{"formula": "S substituting for Ni at the Σ5 (310)[001] symmetric tilt grain boundary in fluorite NiSi2", "case": "one solute atom per 0.92 nm²", "xc": "r2SCAN meta-GGA", "remark": "not checked against measurements; the solute relaxes over 1 Å off that site", "energy of the solute at its most stable segregation site minus that on a substitutional site in bulk NiSi2 [eV]": -2.62}